Computed values

At the scalar-relativistic MP2 level, an isolated Y⁰–Ba⁰ atom pair (lowest electronic state found, relative to the separate atoms) (remark: not checked against measurements) shows an interaction energy ΔE_int at 0.8 Å of 636.1 eV, an interaction energy ΔE_int at 0.9 Å of 411.6 eV, an interaction energy ΔE_int at 1 Å of 277.8 eV, an interaction energy ΔE_int at 1.1 Å of 191.6 eV, an interaction energy ΔE_int at 1.2 Å of 132.9 eV and an interaction energy ΔE_int at 1.3 Å of 93.19 eV.
According to scalar-relativistic PBE0, an isolated K⁰–Xe⁰ atom pair (lowest electronic state found, relative to the separate atoms) (remark: not checked against measurements) has an interaction energy ΔE_int at 0.6 Å of 1033.4 eV, an interaction energy ΔE_int at 0.7 Å of 626.4 eV, an interaction energy ΔE_int at 0.8 Å of 407.9 eV, an interaction energy ΔE_int at 0.9 Å of 277.8 eV, an interaction energy ΔE_int at 1 Å of 194.8 eV and an interaction energy ΔE_int at 1.1 Å of 137.6 eV.
According to scalar-relativistic r2SCAN, an isolated Li⁰–Tl⁰ atom pair (lowest electronic state found, relative to the separate atoms) (remark: not checked against measurements; lacks spin-orbit coupling, which matters here) has an interaction energy ΔE_int at 0.7 Å of 150.4 eV, an interaction energy ΔE_int at 0.8 Å of 95.67 eV, an interaction energy ΔE_int at 0.9 Å of 61.67 eV, an interaction energy ΔE_int at 1 Å of 40.32 eV, an interaction energy ΔE_int at 1.1 Å of 26.81 eV and an interaction energy ΔE_int at 1.2 Å of 18.10 eV.
At the scalar-relativistic r2SCAN level, an isolated B⁰–F⁰ atom pair (lowest electronic state found, relative to the separate atoms) (remark: not checked against measurements) shows an interaction energy ΔE_int at 0.05 Å of 9366.3 eV, an interaction energy ΔE_int at 0.07 Å of 6007.2 eV, an interaction energy ΔE_int at 0.1 Å of 3613.8 eV, an interaction energy ΔE_int at 0.125 Å of 2552.4 eV, an interaction energy ΔE_int at 0.15 Å of 1877.1 eV and an interaction energy ΔE_int at 0.2 Å of 1101.8 eV.